r2SCAN meta-GGA gives CaIn4Ga2 (P4/nbm, tetragonal) an imaginary part of the interband dielectric function at 3 eV of 15 and an imaginary part of the interband dielectric function at 5 eV of 3.7.
r2SCAN meta-GGA gives BaRh4P2 (P4_2/mnm, tetragonal) an imaginary part of the interband dielectric function at 0.5 eV of 50, an imaginary part of the interband dielectric function at 0.75 eV of 33, an imaginary part of the interband dielectric function at 1 eV of 30, an imaginary part of the interband dielectric function at 1.25 eV of 36, an imaginary part of the interband dielectric function at 1.5 eV of 35 and an imaginary part of the interband dielectric function at 2 eV of 23.
r2SCAN meta-GGA predicts that Sc3Hf4Zr (Pmm2, orthorhombic) has an imaginary part of the interband dielectric function at 0.5 eV of 65, an imaginary part of the interband dielectric function at 0.75 eV of 35, an imaginary part of the interband dielectric function at 1 eV of 26, an imaginary part of the interband dielectric function at 1.25 eV of 20, an imaginary part of the interband dielectric function at 1.5 eV of 19 and an imaginary part of the interband dielectric function at 2 eV of 21.
r2SCAN meta-GGA predicts that Ba3Bi2O7 (I4/mmm, tetragonal) has an imaginary part of the interband dielectric function at 0.5 eV of 0.00, an imaginary part of the interband dielectric function at 0.75 eV of 0.81, an imaginary part of the interband dielectric function at 1 eV of 11, an imaginary part of the interband dielectric function at 1.25 eV of 1.5, an imaginary part of the interband dielectric function at 1.5 eV of 0.00 and an imaginary part of the interband dielectric function at 2 eV of 0.00.
r2SCAN meta-GGA gives Ti2Pt2Cu2InAl (P-4m2, tetragonal) an imaginary part of the interband dielectric function at 3 eV of 12 and an imaginary part of the interband dielectric function at 5 eV of 13.
r2SCAN meta-GGA predicts that Mn2Te3 (P6_3/mcm, hexagonal) has an imaginary part of the interband dielectric function at 3 eV of 6.7 and an imaginary part of the interband dielectric function at 5 eV of 5.9.
r2SCAN meta-GGA gives Zn3Ga3Al (P6_3/m, hexagonal) an imaginary part of the interband dielectric function at 3 eV of 2.9 and an imaginary part of the interband dielectric function at 5 eV of 0.73.
r2SCAN meta-GGA predicts that LaYMgAg (F-43m, cubic) has an imaginary part of the interband dielectric function at 3 eV of 10 and an imaginary part of the interband dielectric function at 5 eV of 6.8.